Calculated properties

[r2SCAN+rVV10] Hf20Pd11Pt (I4/mmm): near-Fermi-level density of states (DOS, window half-width ≈ 0.4 eV) = 0.707 states/eV per atom
[DFT (PBEsol)] Sr2Ag (C2/m), K substituting for Sr (3-fold site), 1 in 24: near-Fermi-level density of states (DOS, window half-width ≈ 0.4 eV) = 0.793 states/eV per atom
[HSE12s] ZrInSn (Cmcm), neutral In vacancy (VIn), 36-atom host supercell: near-Fermi-level density of states (DOS, window half-width ≈ 0.4 eV) = 0.409 states/eV per atom
[LAK] RuSn2 (I4/mcm), Bi incorporated on the Ru sublattice (BiRu), site fraction 1/8: near-Fermi-level density of states (DOS, window half-width ≈ 0.4 eV) = 0.465 states/eV per atom
[HSE06 hybrid DFT] L12 TaIr3 (Pm-3m), Pt substituting for Ir, 1 in 24: near-Fermi-level density of states (DOS, window half-width ≈ 0.4 eV) = 0.224 states/eV per atom
[v2-sregTM] Y2Pt5Cu5 (Pmmm): near-Fermi-level density of states (DOS, window half-width ≈ 0.4 eV) = 0.387 states/eV per atom
[HISS] VPt5Ni6 (Immm): near-Fermi-level density of states (DOS, window half-width ≈ 0.4 eV) = 0.659 states/eV per atom
[r2SCAN+rVV10] TiVPt6 (P4/mmm), Au incorporated on the Pt sublattice (Au_Pt) (next to 8 Pt and 4 V), site fraction 1/24: near-Fermi-level density of states (DOS, window half-width ≈ 0.4 eV) = 0.610 states/eV per atom, near-E_F spin polarization = 48.11 %, total magnetic moment per cell = 6.747 μB, largest local spin magnetic moment μ_spin = 1.863 μB